Calculated properties

BaInGa2Ge (100) (#5), 7.2 Å film by HSE06 (remark: doubtful) => density of states within about 0.2 eV of the Fermi level 0.225 states/eV per atom
ScNbGe (001) (#139), 22.2 Å film by PBEsol => density of states within about 0.2 eV of the Fermi level 0.909 states/eV per atom
LaScNiP2 (10-10) (#186), 13.8 Å film by r2SCAN+rVV10 => density of states within about 0.2 eV of the Fermi level 0.390 states/eV per atom
Li3NdBi2 (#164) by HISS => density of states within about 0.2 eV of the Fermi level 0.599 states/eV per atom, spin polarisation near the Fermi level 69.31 %, largest spin moment on one atom 3.547 μB
U2Co2Al (100) (#127), 10.5 Å film by PBEsol => density of states within about 0.2 eV of the Fermi level 1.851 states/eV per atom, spin polarisation near the Fermi level 39.95 %, largest spin moment on one atom 1.897 μB
Y3IrO (Cmcm) by PBEsol => density of states within about 0.2 eV of the Fermi level 0.674 states/eV per atom, shear modulus (Hill average) 41.91 GPa, Young's modulus (Hill average) 111.1 GPa, Poisson's ratio (Hill average) 0.326, longitudinal speed of sound in a polycrystal 4.491 km/s, transverse speed of sound in a polycrystal 2.285 km/s
AuCu4 (110) (#87), 8.3 Å film by HSE06 (remark: doubtful) => density of states within about 0.2 eV of the Fermi level 0.268 states/eV per atom
HfGe2 (Cmcm), (100) surface, 9.5 Å film by BEEF-vdW => density of states within about 0.2 eV of the Fermi level 0.530 states/eV per atom
MnFe3Co (#8) by HSE06 => density of states within about 0.2 eV of the Fermi level 0.240 states/eV per atom, spin polarisation near the Fermi level -19.07 %, largest spin moment on one atom 3.608 μB
ZrAgAl (#107) by LDA => density of states within about 0.2 eV of the Fermi level 0.494 states/eV per atom, mean Fermi velocity 4.355 10⁵ m/s
Hf3RhPd2Al3, (10-10) slab, about 12 Å thick (on the ordered crystal's own axes), with Ag for the outermost Pd by r2SCAN => density of states within about 0.2 eV of the Fermi level 0.624 states/eV per atom
Ag4CuZn5 (101) (#123), 11.5 Å film by HISS => density of states within about 0.2 eV of the Fermi level 0.218 states/eV per atom
Ti3VC2Sb2 (11-20) (#156), 8.0 Å film by TM => density of states within about 0.2 eV of the Fermi level 0.527 states/eV per atom
TmNiSb (#216) by HISS => density of states within about 0.2 eV of the Fermi level 2.724 states/eV per atom, spin polarisation near the Fermi level -97.28 %, largest spin moment on one atom 1.803 μB
PtAl3 (100) (#62), 13.7 Å film by HSE12s => density of states within about 0.2 eV of the Fermi level 0.295 states/eV per atom
YCoSn (100) (#62), 7.2 Å film by EV93 => density of states within about 0.2 eV of the Fermi level 0.627 states/eV per atom
Nb3WMo2 (010) (#8), 8.0 Å film by BEEF-vdW => density of states within about 0.2 eV of the Fermi level 1.048 states/eV per atom
SrRh2Zn (R-3m), (10-10) surface, 7.6 Å film by vdW-DF2 => density of states within about 0.2 eV of the Fermi level 1.068 states/eV per atom
TiSbTe (Immm) by r2SCAN => density of states within about 0.2 eV of the Fermi level 0.192 states/eV per atom
Zr3Ag5, (110) slab, about 7 Å thick by HSE06 => density of states within about 0.2 eV of the Fermi level 0.457 states/eV per atom
Ir2Si (010) (#62), 6.0 Å film by HSE06 => density of states within about 0.2 eV of the Fermi level 0.540 states/eV per atom
Ca2PdAu, (010) slab, about 9 Å thick (on the ordered crystal's own axes) by HISS+SOC (remark: doubtful) => density of states within about 0.2 eV of the Fermi level 0.407 states/eV per atom
Hf3Se (110) (#63), 10.1 Å film by HSE06 => density of states within about 0.2 eV of the Fermi level 0.666 states/eV per atom
Au3Sn2Ge2 (C2/m), (001) surface, 6.2 Å film by rev-vdW-DF2 => density of states within about 0.2 eV of the Fermi level 0.465 states/eV per atom